Simulation summary

Task: estimate the PBEsol ΔSCF on r2SCAN+rVV10 geometries result for a surface In atom (bonded to 5 O, and to O of the adsorbate; 0.9 Å below the adsorbate-free surface's top heavy atom; one of 2 alike) beside reacted HCOOH (split into CHO2 (on In) and H (on O)) on C-type (bixbyite) In2O3(111) without adsorbates (coverage = 0.56/nm2) (remark: other products may be lower).
Answer: In 3d5/2 core-level shift with respect to the substrate line 0.21 eV

Q: What does HSE06 ΔSCF on r2SCAN+rVV10 geometries give for an In atom (in C2H6In; bonded to 2 C, and to As of the surface) of the adsorbed product of the step InMe3 → InMe2* + Me* on clean (110)-oriented InAs surface (coverage = 0.64/nm2) (remark: not checked against measurements; the product may have lower forms)?
A: The In 3d5/2 CLS w.r.t. In bound to 3 C in gaseous Me3In is -0.89 eV.